formula, space group, case, method, remark, result, experiment
vacuum-separated ZrO₂ (011) slab containing 6 cation planes and constructed from the non-centrosymmetric orthorhombic structure (space group Pca2_1), -, "1 O²⁻ relocated to the positive face from the negative face for every 76 Å², 1 by 2 surface cell, polar direction parallel to c", one-shot HSE06 on r2SCAN+rVV10 orbitals and geometries, not checked against measurements; the bare film is only metastable, "energy change from the bare film (per pair of charges put on the faces, negative if favorable) -1.845 eV; change in ionisation energy from the bare film (from the bulk band edge, mean of both faces) -0.25 eV", -
otherwise clean 2×1-reconstructed Ge(001) under an in-plane strain of −3.0%, -, "reaction SiH2Cl* → SiHCl* + H* (decomposition of an adsorbed fragment; the group's H moves to a surface Ge atom that is two bonds from its site, and its Si atom bonds to a surface Ge atom that is two bonds from its site) at the two atoms of one dimer (Ge-SiH2Cl and Ge-Cl), cell cross-section 2.41 nm² parallel to the surface", r2SCAN+rVV10, "not checked against measurements; a state with two lone dangling bonds may have a lower, spin-polarized form", reaction energy 0.06 eV, -
Cu, "Fm-3m, no. 225", "Co-S pair (Co on Cu's site and S on Cu's site), supercell size: 108 sites", RPBE on rescaled r2SCAN geometries, "not checked against measurements; only an order of magnitude, with no vibrational entropy", "log10 of the equilibrium pairing constant (the pairs' concentration over the product of the lone atoms', all per host atom, in dilute solution at 100 °C) 2.9; log10 of the equilibrium pairing constant (the pairs' concentration over the product of the lone atoms', all per host atom, in dilute solution at 400 °C) 2.2", -
hydroxyl-covered β-Ga₂O₃(010) slab with 5.8 terminal and 5.8 bridging OH per nm² of surface, -, "surface Ga atom (bonded to 5 O, and to N of the adsorbate; 1.6 Å below the adsorbate-free surface's top heavy atom) beside the adsorbed product of the step O-H* + ZrCp(NMe2)3 → O-Zr(C5H5)(NMe2)2* + HNMe2, surface coverage 0.73 nm⁻²", r2SCAN ΔSCF on r2SCAN+rVV10 geometries, "its lab check passed, but had no case like this; the product may have lower forms", core-level Ga 2p3/2 binding-energy shift (relative to the substrate's own line) -0.26 eV; initial-state part of the Ga 2p3/2 shift (relative to the substrate's own line) -0.16 eV; final-state (screening) part of the Ga 2p3/2 shift (relative to the substrate's own line) -0.10 eV, -
rutile TiO₂ supercell (16 formula units) with 1 Zn and 1 W substituting for Ti atoms, -, "most stable configuration found, relaxed to zero stress, Fmm2, undistorted rutile cell axes a ≤ b", r2SCAN+rVV10, not checked against measurements; undoped rutile TiO2 comes out much too soft; includes local shifts around the defects, mean polar displacement of Ti along a 0.000 Å; mean polar displacement of Ti along b 0.000 Å; mean polar displacement of Ti along c 0.000 Å; ionic polarization from formal charges 0.7 μC/cm², -
ZrO₂/SiO₂/Si(001), -, Si atom (bonded to 1 H at 1.72 Å and 4 Si at 2.33 to 2.53 Å; bonded to the added H; 7.4 Å into the Si from the Si/SiO2 interface at the channel's upper face) at interstitial H (charge -1; 7.4 Å into the Si from the Si/SiO2 interface at the channel's lower face) in a stack, HSE06 ΔSCF, atoms' shifts narrowly missed their lab check; one small model of the interface; the frozen core made Si's shifts 12% too large in test molecules, core-level Si 2p binding-energy shift (relative to the same atom without the defect) -0.45 eV, -
reaction NiCp(NO)* → Ni(cyclo[CCHCHCHCH])(NO)* + H* on Si-terminated NiSi2(111) precovered with 2.6 N(CH3)2 per nm², -, 1.15 nm² of surface per periodic cell, rev-vdW-DF2, "this method missed its lab check on clean surfaces' barriers; the barrier may be too low, as DFT didn't follow the whole path", activation barrier from the adsorbed reactant 1.38 eV; energy of the transition state relative to the gas-phase reactant 0.15 eV, -
wurtzite AlN, -, "iron on the aluminum site, spin magnetic moments of 5 and 4 μB in charge states 0 and -1, respectively", r2SCAN, this method missed its lab check, transition level above valence band (0/-1) 3.09 eV; transition level below conduction band (0/-1) 1.81 eV, "AlN (P63mc): defect level above the valence band 3 eV (polycrystal, for Fe, acceptor, (-/0) transition, photoluminescence excitation spectroscopy), defect level above the valence band 3 eV (polycrystal, for Fe, acceptor, (-/0) transition, Al site, PL excitation spectroscopy)"
"Cl/Si₀.₅Ge₀.₅(100)-(2×1) with two Cl per dimer, one on each atom", -, "surface Cl atom (bonded to Si; 1.9 Å below the adsorbate-free surface's top heavy atom) beside intact adsorbed RuO4, surface coverage 0.82 nm⁻²", r2SCAN+rVV10, "one random arrangement of the alloy; at best metastable, as a reacted form is lower; a bond of the surface opens", bond length Cl-Si 2.11 Å, -
CuAu-ordered GaAlAs2, P-4m2, "Ba on Al's site, an ordered alloy", HSE06, -, "distance from the Ba atom to its nearest neighbour, As (charge +1) 2.88 Å; displacement of the Ba atom from the lattice site (charge +1) 1.08 Å; distance from the Ba atom to its nearest neighbour, As (charge 0) 2.92 Å; displacement of the Ba atom from the lattice site (charge 0) 0.91 Å; distance from the Ba atom to its nearest neighbour, As (charge -1) 2.99 Å; displacement of the Ba atom from the lattice site (charge -1) 0.79 Å", -
the second transition state in the aqueous cleavage of the Si-H bond of SiH(SiH3)F-H (a cluster model of silicon) by F⁻, -, "3 further explicit waters, etchant at 1 mol/L, associative path; at this point: Si-H breaks and H transfer", B3LYP-D4/C-PCM, -, Si-H distance (bond to the leaving group) 2.090 Å; magnitude of the imaginary frequency 479 cm-1, -
"a-Si₂N₂O (1.7 NH₂ nm⁻², 3.4 OH nm⁻², 3.4 NH nm⁻²)", -, "etch step (*NH)2(*O)Si(OH) + H2O(g) + H2O(g) → (*NH)(*O)Si(OH)2 + *NH2 + H2O(g) (H2O breaking the Si-N back bond, with a second H2O as the proton's relay), Si center, neighbors before reaction O (1.62 Å), O (1.66 Å), N (1.70 Å) and N (1.73 Å), scission of the 1.73 Å bond, 1.18 nm² cell", transition-state theory on HSE06-D3(BJ)//r2SCAN+rVV10, "r2SCAN+rVV10 missed its lab check on barriers; its edge-sharing tetrahedra may be unusually reactive; one patch of a glass that a learned potential made; one site of one small amorphous model; the surface is metastable, as it has a lower form", "log10 of the rate constant of crossing the barrier in s⁻¹ (from the adsorbed state, 25 °C) -12.4; log10 of the rate constant of crossing the barrier in s⁻¹ (from the adsorbed state, 250 °C) -2.5; log10 of the rate constant of crossing the barrier in s⁻¹ (from the adsorbed state, 600 °C) 2.7", -